Calculated properties

r2SCAN on r2SCAN+rVV10 geometries predicts that intact adsorbed SiMe3(OH) on non-crystalline SiO<sub>2</sub> carrying 4.1 OH per nm² of surface (surface coverage 0.69 nm⁻²) (remark: one small patch, and a learned potential made the glass; the surface is metastable, as it has a lower form) has a change in vacuum level on adsorption (after minus before) of -0.10 eV. r2SCAN on r2SCAN+rVV10 geometries gives intact adsorbed NH3 on hydroxylated monoclinic ZrO2(-111), with 4.5 bridging OH per nm² (coverage 0.75 per nm²) (remark: a bond of the surface opens) a change in vacuum level on adsorption (after minus before) of -0.24 eV. r2SCAN on r2SCAN+rVV10 geometries gives intact adsorbed Hf(NEtMe)4 on (0001)-oriented α-Al<sub>2</sub>O<sub>3</sub> with its surface hydroxylated to 15.3 bridging OH per nm² (surface coverage 0.73 nm⁻²) a change in vacuum level on adsorption (after minus before) of -0.18 eV. r2SCAN on r2SCAN+rVV10 geometries gives intact adsorbed F2 on F-terminated amorphous HfO<sub>2</sub> (6.7 F nm⁻²) (surface coverage 0.84 nm⁻²) (remark: one small patch, and a learned potential made the glass; the surface is metastable, as it has a lower form; partly dissociated, with a bond stretched by over 18%; at best metastable, as a reacted form is lower) a change in vacuum level on adsorption (after minus before) of 0.35 eV. r2SCAN on r2SCAN+rVV10 geometries gives reacted NF3 (split into N (on In and P), 2 × F (on P) and F (on In)) on clean InP(110) slab (surface coverage 0.68 nm⁻²) (remark: other products may be lower) a change in vacuum level on adsorption (after minus before) of 0.43 eV. r2SCAN on r2SCAN+rVV10 geometries gives intact adsorbed ZrCl4 on AlN(0001), with OH on three in four of the top Al atoms and H2O on the rest (coverage 1.00 per nm²) (remark: the slab has an unscreened polarization field; the surface is metastable, as it has a lower form; partly dissociated, with a bond stretched by over 18%; a bond of the surface opens) a change in vacuum level on adsorption (after minus before) of 1.81 eV. r2SCAN on r2SCAN+rVV10 geometries gives the adsorbed product of the step OH* + MeSO3H → O3SMe* + H2O on hydroxyl-covered anatase TiO<sub>2</sub>(001) with a terminal OH density of 4.7 × 10¹⁴ cm⁻² (surface coverage 0.78 nm⁻²) (remark: the real surface's full reconstruction is left out; the product may have lower forms) a change in vacuum level on adsorption (after minus before) of -0.29 eV. r2SCAN on r2SCAN+rVV10 geometries gives reacted XeF2 (split into Xe (with no bond to the surface) and 2 × F (on Si)) on (2×1)-reconstructed Si(100) surface with one Si–NH<sub>2</sub> and one Si–H per dimer, all Si–NH<sub>2</sub> on the same side of the row (surface coverage 0.85 nm⁻²) (remark: other products may be lower) a change in vacuum level on adsorption (after minus before) of 0.13 eV. r2SCAN on r2SCAN+rVV10 geometries gives reacted SiHMe3 (split into C3H9Si (on O) and H (on La)) on pristine (0001) facet of hexagonal-phase La<sub>2</sub>O<sub>3</sub> (surface coverage 0.83 nm⁻²) (remark: other products may be lower) a change in vacuum level on adsorption (after minus before) of -0.24 eV. r2SCAN on r2SCAN+rVV10 geometries predicts that reacted RuO4 (turned into HO4Ru (with H from the slab, on Ge)) on (2×1)-reconstructed Ge(100) surface with one Ge–OH and one Ge–H per dimer, all Ge–OH on the same side of the row (surface coverage 0.78 nm⁻²) (remark: other products may be lower) has a change in vacuum level on adsorption (after minus before) of 0.67 eV. r2SCAN on r2SCAN+rVV10 geometries predicts that reacted Hf(NMe2)4 (turned into C8H24ClHfN4 (with Cl from the slab, on Si)) on (100)-oriented Si<sub>0.5</sub>Ge<sub>0.5</sub> in the 2×1 dimer reconstruction with one chemisorbed Cl at every dimer atom (surface coverage 0.82 nm⁻²) (remark: one random arrangement of the alloy; other products may be lower) has a change in vacuum level on adsorption (after minus before) of -0.75 eV.